With r²SCAN+U+rVV10, we obtain for C4H12N2O6V2(101) surface (No. 14) (a half layer of O2H2 termination above H (out of VCNH), H (out of COH3), COH2 (out of COH3), VCN (out of VCNH), a half layer of O2H2 and O2H2) a height of occupied surface states above the valence-band maximum (VBM) of 1.20 eV, an onset of empty surface states below the bulk CB edge of 2.22 eV and an average surface stress (fxx + fyy)/2 (positive in tension) of 0.1 N/m.
Calculations on B6Ba2O13Zn2(001) surface (No. 2) (Zn termination above 2 O) with DFT (r2SCAN) yield a height of occupied surface states above the valence-band maximum (VBM) of 0.28 eV and an average surface stress (fxx + fyy)/2 (positive in tension) of -0.3 N/m.
Calculations on tetragonal double perovskite strontium zinc tungstate(112) surface (2 O termination above O) with DFT (r2SCAN) yield a height of occupied surface states above the valence-band maximum (VBM) of 0.37 eV and an average surface stress (fxx + fyy)/2 (positive in tension) of 0.4 N/m.
With r²SCAN+rVV10, we obtain for ordered Ba0.8Ca0.2S(10-17) surface (No. 166) (a half layer of S termination above Ba, S, Ba, S and Ca) a height of occupied surface states above the valence-band maximum (VBM) of 0.42 eV and an average surface stress (fxx + fyy)/2 (positive in tension) of 0.5 N/m.
Calculations on the (110) surface plane of calcium metaniobate (CaNb2O6) (No. 60) (O termination above O and Nb) with DFT (r2SCAN) yield a height of occupied surface states above the valence-band maximum (VBM) of 0.40 eV and an average surface stress (fxx + fyy)/2 (positive in tension) of -0.3 N/m.
Calculations on BiO6SrTa(0001) surface (No. 163) (a half layer of Sr termination above 3 O) with DFT (r2SCAN) yield a height of occupied surface states above the valence-band maximum (VBM) of 0.14 eV and an average surface stress (fxx + fyy)/2 (positive in tension) of -1.2 N/m.
Calculations on cubic gadolinium(III) oxide(111) surface (3 O termination above 3 O and 3 O) with DFT (r2SCAN) yield a height of occupied surface states above the valence-band maximum (VBM) of 0.38 eV, an onset of empty surface states below the bulk CB edge of 0.25 eV and an average surface stress (fxx + fyy)/2 (positive in tension) of 0.6 N/m.
With DFT (r2SCAN), we obtain for AsO5Sb(010) surface (No. 19) (O termination above OAs, a half layer of O, O, Sb, O and O) a height of occupied surface states above the valence-band maximum (VBM) of 2.47 eV and an average surface stress (fxx + fyy)/2 (positive in tension) of 0.0 N/m.
Calculations on Ag2F8Mg(001) surface (No. 14) (F (out of AgF) termination above F, Ag (out of AgF), F, F, Mg, F, F, AgF, F, F, AgF and F) with DFT (r2SCAN) yield a height of occupied surface states above the valence-band maximum (VBM) of 0.52 eV and an average surface stress (fxx + fyy)/2 (positive in tension) of 1.2 N/m.
Calculations on IrSeSi(010) surface (No. 14) (Si termination above Se) with DFT (r2SCAN) yield a height of occupied surface states above the valence-band maximum (VBM) of 0.47 eV, an onset of empty surface states below the bulk CB edge of 0.27 eV and an average surface stress (fxx + fyy)/2 (positive in tension) of 0.0 N/m.
With r²SCAN+U, we obtain for FeO6Sr3Y(10-11) surface (No. 167) (a half layer of Fe termination above O) a height of occupied surface states above the valence-band maximum (VBM) of 0.31 eV, an onset of empty surface states below the bulk CB edge of 1.26 eV and an average surface stress (fxx + fyy)/2 (positive in tension) of -0.3 N/m.
With DFT (r2SCAN), we obtain for the (100) surface plane of dilithium cuprate (Li2CuO2) (No. 12) (Li termination above O) a height of occupied surface states above the valence-band maximum (VBM) of 0.36 eV and an average surface stress (fxx + fyy)/2 (positive in tension) of 1.2 N/m.